CuBe (Cmcm) | r2SCAN | magnetic moment per atom: 0.0 μB per atom
KIn2Sn2 (I4/mmm) | r²SCAN, for the best-conducting or the mean polarisation (remark: above a zero of ε1 at 0.96 eV that is too damped to count) | lowest plasmon energy (best-conducting or mean polarization): 10.87 eV
tetragonal PdO (P4₂/mmc) | PBEsol, fully quasi-harmonic | direction-averaged CLTE (PBEsol, full QHA, T = 300 K): 6.0 10⁻⁶/K [measured: linear thermal expansion coefficient 7.7 10⁻⁶/K (tetragonal, along c, 293 to 1023 K)]
Li2CeMoN4 (I-42m) | r2SCAN | E_f: -1.0 eV atom⁻¹
SnSrBaO₄ (I4mm) | a calculation of effective masses (r²SCAN on HSE06's structure, without spin-orbit coupling) | direction-averaged hole mass: 2.11 m_e | electron effective mass for density of states calculations: 0.38 m_e | m*e along the lightest axis: 0.38 m_e | electron effective mass in the heaviest direction: 0.42 m_e | interband spacing to the next-higher band at the electron band edge: 1.65 eV | hole DOS mass: 3.95 m_e
GaKSe₂ (C2/c), temperature: 300 | Boltzmann equation in PET-MAD, on a structure that the potential relaxed and DFT didn't | fractional contribution of the wave-like channel to κph at room temperature from the BTE using a machine-learning potential (MLP): 12 % | 4ph share of the total scattering rate of heat-carrying phonons at room temperature (phonon BTE with an ML potential): 15 % | phonon MFP at 50% of cumulative κL at room temperature from the Boltzmann transport equation with an MLIP: 5.6 nm
MoO₃·H₂O (Cmc2₁) | r²SCAN+D4, at 0 K, by one route | Psp: 43.5 μC/cm2
PdK₂H₄ (I4/mmm) | HSE06 | calculated smallest valence-to-conduction band separation at the same k-point: 3.93 eV